Computed values

r²SCAN on HSE06 geometries gives N on O's site next to a vacancy of In in bixbyite In2O3 in Ia-3 (charge 0, spin 1, on the In site with 6 O at a mean 2.19 Å, about C1 symmetry) (remark: such values missed their lab check; not corrected for spin contamination) a zero-field splitting D (spin-spin part only) of 33410 MHz and a size of the zero-field splitting E (spin-spin part only) of 330 MHz.
HSE06 gives the Y–N complex (Y(Al)–N(i)) in aluminium nitride (AlN) (q = +1, S = 1, approximate C1 symmetry) (remark: such values missed their lab check; not corrected for spin contamination) a zero-field splitting D (spin-spin part only) of 22568 MHz and a size of the zero-field splitting E (spin-spin part only) of 221 MHz.